## TaW4S8Se2 [P1]
LDA results
remark: doubtful: the average over energy may be far from the value at the Fermi level itself, and can even change the other way
DOS within ~0.4 eV of EF: 0.246 states/eV per atom

## enargite-type Cu3SbS4, Ge-on-Cu substitution (site 2 of 2), 1-in-12 replacement
HISS results
DOS within ~0.4 eV of EF: 0.184 states/eV per atom